Calculated properties

Crystal	Space group	Case	Method	Remark	Result	lab value
W2B	No. 140	(101) slab, 7.3 Å film	PBE	-	average nearest-neighbor distance 2.292 Å; extent of the slab's atomic coordinates along the surface normal 5.606 Å; shortest interatomic distance 2.130 Å	-
ordered Ge0.5Si0.5O2	No. 20	Ga_Ge center, 1 in 4	PBEsol	-	a 7.148 Å; b 7.170 Å; lattice constant c 6.989 Å; mean dopant-site bond length (CN = 4) 1.821 Å; atomic volume change ΔΩ/Ω0 2.079 %	-
AlCu	P-6m2	-	PBE	-	DOS near EF (about ±0.2 eV) 0.239 states/eV per atom	-
WCr2Si6	No. 21	(001) slab, 6.4 Å film	PBEsol	doubtful	average nearest-neighbor distance 2.460 Å; extent of the slab's atomic coordinates along the surface normal 4.479 Å; shortest interatomic distance 2.350 Å	-
Co2Pd	No. 71	(001) slab, 15.8 Å film	MEAM (force field)	-	surface energy per unit area 2.11 J/m²	-
ordered Na0.5Li0.5Ta0.5Nb0.5O3	No. 146	V_Ta^{×} center, 40-atom cell, from the pure elements	PBE	doubtful: it includes the strain energy of another functional's geometry	formation energy E_f 16.58 eV	-
antiperovskite Na3OCl	-	Se_Cl center, 1 in 8	r2SCAN	-	net spin magnetization integrated over the cell 0.999 Bohr magnetons; highest spin magnetic moment among all atomic sites 0.135 Bohr magnetons	-
YOCl	No. 129	Se_Cl center, under -1.5% of biaxial strain in the (001) plane, 1 in 8	revTPSS	doubtful: it includes the strain energy of another functional's geometry	substitutional energy 2.87 eV	-
CrSi	No. 198	(001) slab, 9.1 Å film	PBEsol	doubtful	surface energy per unit area 2.50 J/m²	-
NiAl4	No. 87	(110) slab, 4.3 Å film	MACE-MPA-0 (machine-learned potential)	-	surface energy per unit area 0.98 J/m²	-
WS2	No. 194	-	MS2	-	calculated lowest direct bandgap 1.888 eV	smallest direct gap = 1.98 eV (300 K, A exciton transition energy, exciton binding not added)
ordered Ge0.25Sn0.75	No. 10	-	r2SCAN	-	DOS near EF (about ±0.4 eV) 0.082 states/eV per atom	-
HfTiV2O8	P1	-	AM05	-	net magnetic moment μ 0.17 μB/atom	-
Sr2CuO4	I4/mmm	(001) surface, 6.0 Å film	PBE+D3(BJ)	-	work function 3.82 eV	-
chalcostibite CuSbS2	Pnma	(100) surface, 9.2 Å film	PW91	-	ionization potential 4.60 eV	CuSbS2 (Pnma): ionisation energy = 4.98 eV (surface cleaned in vacuo, no thermal treatment, Sb- and S-rich surface, XPS)
SnBeS2	No. 8	2D sheet, 2 layers	PBE+D3	doubtful	ionization potential 5.86 eV	-